Computed values

Calculations on AgAuIn2N2I2 [C2] with DFT-LDA (remark: doubtful: it includes the strain energy of another functional's geometry) yield a mixing enthalpy with respect to I212121 AgInNI and I212121 AuInNI of -4.437 meV per atom.